DFT results

crystal, system, method, remark, activation barrier from the separately adsorbed reactants [eV]
reaction Ru(cymene)* + O* → Ru* + cyclo[C(CH(CH3)2)CHCHC(CH3)(O)CHCH]* on Ru(10-11), cymene: p-cymene, RPBE//rev-vdW-DF2, "the saddle is only one stage's, and another may be higher; DFT didn't follow the whole path", 2.96
AlH(CH3)2F* + TiF3* -> Ti(CH3)F3* + AlH(CH3)F* on Al-terminated Al3Ti (110), -, RPBE//rev-vdW-DF2, -, 0.76
bimolecular surface reaction of MoOF4 and SiH3 adsorbates to MoOF3 and SiH3F adsorbates on the (110) face of molybdenum, -, RPBE//rev-vdW-DF2, -, 0.51
conversion of IrCl(CO)3* + SiH3* into Ir(CO)3* + SiH3Cl* on the Si-terminated IrSi(011) slab (bulk cell with b < a < c), -, r2SCAN+rVV10//rev-vdW-DF2, "the same calculation in rev-vdW-DF2 missed its lab check; only an estimate, as no saddle converged; further bonds break past the saddle", 1.04
CHCHCO* + O* → CCHCO* + OH* on Ni(111), -, r2SCAN+rVV10//rev-vdW-DF2, the same calculation in rev-vdW-DF2 missed its lab check, 1.31
Al(C2H5)3* + CoCl2* -> Al(C2H5)3Cl* + CoCl* on Al/Co-terminated CoAl (110), -, optB88-vdW//rev-vdW-DF2, "the same calculation in rev-vdW-DF2 missed its lab check; only an estimate, as no saddle converged; the top lies below the separated reactants or products", -0.01
CH2CCHCH* + O* → CHCHCCH* + OH* on Rh(111), -, RPBE//rev-vdW-DF2, -, 1.52
reaction of Ni(tmeda)Cl2* with Al(CH3)2* to form Ni(tmeda)Cl* and Al(CH3)2Cl* on Al/Ni-terminated NiAl(110), tmeda: tetramethylethylenediamine, optB88-vdW//rev-vdW-DF2, "the same calculation in rev-vdW-DF2 missed its lab check; only an estimate, as no saddle converged; further bonds break past the saddle; the top lies below the separated reactants or products", -0.03